Simulation summary

With r2SCAN+rVV10, we obtain for bismuth tungstate (Pca2_1) a shear modulus of elasticity of 56 GPa and a modulus of elasticity of 129 GPa.
Calculations on the (100) surface of ZrPd6Zn (P4/mmm) with DFT-r2SCAN yield a work function φ of 4.67 eV.
With r2SCAN+rVV10, we obtain for the (3 1 1) surface plane of Tl2CdBr2Cl2 (Ama2) (remark: perhaps lowered by a distortion) a surface energy σ of 0.28 J/m^2.
With DFT-r2SCAN, we obtain for Cs3AuSn4 (Pmmn) a shear modulus of elasticity of 8 GPa and a modulus of elasticity of 19 GPa.
Calculations on the (100) surface of Mg2AgAl (Cmcm) with DFT-r2SCAN yield a surface energy σ of 0.88 J/m^2.
Calculations on ZnIn4P4S (R3m) with DFT-r2SCAN yield a mean atomic volume of 24.7 Å³/atom.
With DFT-PBEsol, we obtain for the (10-13) surface of Cu2ZrSn (P63/mmc) a work function φ of 4.16 eV.
Calculations on the (121) surface of FePt4 (I4/m) with RPBE yield a RPBE adsorption energy of O of 1.09 eV, a RPBE adsorption energy of C of 2.13 eV and a ΔE_C* − ΔE_O* (RPBE) of 1.041 eV.
With DFT-r2SCAN, we obtain for a neutral O vacancy (V(O)) in strontium scandate (Cmcm) (O-rich) a formation energy of 6.78 eV.
With DFT-r2SCAN, we obtain for Hf5MnSb2 (I4/mcm) (remark: the magnetic order is undecided) a magnetic moment per atom of 0.23 μ_B/atom.
With r2SCAN+rVV10, we obtain for titanium oxysulfate (C2/c) a B0 of 79 GPa.
Calculations on the (0 1 0) surface plane of Sc3AsS2 (Immm) with DFT-r2SCAN yield a surface energy σ of 0.66 J/m^2.